DFT results

formula	system	method	remark	binding energy Eb of the oxygen 1s level with respect to the vacuum level of the surface without adsorbates (calibrated to one measured line) [eV]	ΔBE(O 1s) vs. the substrate peak [eV]
surface-hydroxylated m-HfO₂(1̄11) (2.3 OH_t and 2.3 OH_br per nm²)	surface O atom (bonded to H and 2 Hf, and to W of the adsorbate; donating an H bond to O; 0.5 Å below the adsorbate-free surface's top heavy atom) beside the adsorbed product of the step W(CO)6 → W(CO)5* + CO, coverage = 0.76/nm2	PBEsol ΔSCF on r2SCAN+rVV10 geometries	its lab check passed, but had no case like this; the product may have lower forms	536.65	1.31